formula; space group; system; method; mean density of states in a window of roughly ±0.4 eV centred on E_F [states/eV per atom]
C4 Mo1 Si3; Pmm2; neutral Mo vacancy, 32-atom cell; HSE12s; 0.197
C1 Hf1 Mg1 Ti2; P4/mmm; neutral Hf vacancy, 30-atom cell; SCAN; 0.683